First-principles data

## Cr2FeCoAl8 (space group I4/mmm)
PET-OMat-S (machine-learned potential) results
remark: not the ground state
formation energy: -0.23 eV per atom

## MgScIrPb (space group #216)
DFT (LDA) results
formation energy: -0.35 eV per atom

## Ta2PdSi2 (space group Immm)
r²SCAN+SOC results
formation energy: -0.59 eV per atom

## YBiO₃ (space group #161)
DFT-HSE06 results
formation energy: -2.44 eV per atom

## V2WTa2 (space group R-3m)
SCAN results
remark: doubtful: it includes the strain energy of another functional's geometry
formation energy: 0.00 eV per atom

## silica (space group #87)
SOGGA results
formation energy: -2.75 eV per atom
lab value: SiO2 (low quartz (α-quartz), P3121): formation enthalpy -910.9 kJ/mol, or -3.147 eV/atom (298 K)

## TiTa₂Mo₆ (space group #162)
DFT-HSE06 results
formation energy: -0.11 eV per atom

## calcium titanate-type magnesium aluminate
DFT-HSE06 results
formation energy: -3.00 eV per atom
lab value: MgAl2O4 (spinel, Fd-3m): formation enthalpy -2303.6 kJ/mol (298 K)